Q: What does HISS give for N_O-H complex near the a-HfO2/a-InGa3Zn2O8 interface (0.6 Å into the a-InGa3Zn2O8 from interface 1) (remark: one site in one model; a metastable level in HSE06; the glass itself may hold the carrier; the passivant doesn't stay bonded at the defect; includes a wider rearrangement of the stack; the same calculation in HSE06 missed its lab check)?
A: The transition level above valence band of amorphous InGa3Zn2O8 (+4/+3) is 3.33 eV, the transition level above valence band of amorphous InGa3Zn2O8 (+3/+2) is 3.14 eV and the transition level above valence band of amorphous InGa3Zn2O8 (+2/+1) is 3.16 eV.

Q: What does DFT-HSE06 give for O interstitial near the amorphous Al2O3/amorphous InGa3Zn2O8 interface (position 5.8 Å into a-InGa3Zn2O8 from interface 1, 1 O nearest neighbours at charge +2, 1 Ga + 2 In + 1 Zn nearest neighbours at charge -2) (remark: one site in one model; the glass itself may hold the carrier; this method missed its lab check)?
A: The transition level above valence band of amorphous InGa3Zn2O8 (+2/+1) is 0.94 eV, the transition level below conduction band of amorphous InGa3Zn2O8 (+2/+1) is 1.92 eV, the transition level above valence band of amorphous Al2O3 (+2/+1) is 0.53 eV and the transition level below conduction band of amorphous Al2O3 (+2/+1) is 4.91 eV.